Sr₂YScAg₄Zn₂ (C222) by DFT-PBEsol => average volume per atom 24 Å3/atom
TiPt₂S₃Se₃ (P3m1), (0001) biaxial strain, ε = -3% by rVV10 => average volume per atom 21 Å3/atom
Ti₂VPd₃Ge₃ (Amm2) by DFT-PBEsol (remark: not the ground state; doubtful) => electrical resistivity at 300 K 126 μΩ·cm
Hf₂TiSe₄S₂ (P-1) by HSE06+D3(BJ) => average volume per atom 22 Å3/atom
HfScB₄ (P6/mmm) by revTPSS => density of states within about 0.2 eV of the Fermi energy 0.217 states/eV per atom
TaAu5 (P4/mmm) by DFT (LDA) (remark: doubtful: it includes the strain energy of another functional's geometry) => ΔEf 0.0 eV atom⁻¹
BeTe (P42/mnm) by r2SCAN+rVV10 => energy difference ΔE with respect to the zincblende phase 76.59 meV/atom
BaRh₃Sn₂ (P6/mmm) by SevenNet-0 (machine-learned potential) => compression modulus 93 GPa
Ag₂Cu₃Ge (R-3m) by WC => density of states within about 0.2 eV of the Fermi energy 0.320 states/eV per atom
alpha-GeTe (R3m), at p = 2 GPa by PET-MAD-S 1.6 (machine-learned potential) => average lattice thermal conductivity at 300 K 6.224 W m⁻¹ K⁻¹, κph(300 K) perpendicular to the c axis 6.737 W m⁻¹ K⁻¹, lattice contribution to the c-axis thermal conductivity at 300 K 5.198 W m⁻¹ K⁻¹, orientation-averaged phonon thermal conductivity at 300 K for isotopically pure material 6.484 W m⁻¹ K⁻¹ [measured: GeTe (R3m): thermal conductivity = 3 W/(m K) (1e+21 carriers per cm³, 300 K, lattice part, pristine, p-type); GeTe (R3m) at ambient pressure: thermal conductivity = 8 W/(m K) (300 K); GeTe (rhombohedral, R3m): thermal conductivity = 3.37 W/(m K) (polycrystal, 7.8e+20 carriers per cm³, 298 K, lattice part)]
BaIn2O4 (P6322) by r2SCAN+D3(BJ) => average ε∞ 3.696, directionally averaged long-wavelength refractive index 1.923
PdAuNiSn₂ (P3m1), (10-10) biaxial strain, ε = -0.5% by optB88-vdW => average volume per atom 19 Å3/atom
Mo₄Al (I4/m) by r2SCAN+SOC => average volume per atom 15 Å3/atom
Ca₂IrRhAg (Cm) by hybrid DFT (HSE06) => computed Eg 0.0 eV
Zn2SnSiAs4 (I-4) by PET-MAD-S 1.6 (machine-learned potential) => ΔEf -0.3 eV atom⁻¹
Cu₃AsS₂Se₂ (C2) by DFT (r2SCAN) => average volume per atom 20 Å3/atom